Within rev-vdW-DF2, Zr2Al (No. 194) (using the Ti2Al cell parameters) is found to have a density of states within about 0.2 eV of the Fermi energy of 0.760 states/eV per atom.
Within HSE06, Hf2ZrN (No. 71) is found to have a density of states within about 0.2 eV of the Fermi energy of 0.363 states/eV per atom and an average band velocity magnitude at EF of 4.410 10⁵ m/s.
Within PBEsol, CdHg2Zn3Te6 (No. 156) is found to have a minimum optical phonon frequency ω_min at the Γ point (imaginary modes negative) of 17.68 cm^-1, a direction-averaged lattice contribution to the thermal conductivity at room temperature of 1.576 W m⁻¹ K⁻¹, a κL perpendicular to c at room temperature of 1.935 W m⁻¹ K⁻¹ and an isotropic average of the lattice thermal conductivity tensor at room temperature in the absence of isotopic disorder of 1.602 W m⁻¹ K⁻¹.
RbNaMgO2 (C2/c) was studied in TM, where its calculated direct gap Eg,dir equals 2.752 eV.